Stillinger-Weber (force field) run on CdTe3Zn2 (No. 156) finished: bulk modulus B_0 = 50 GPa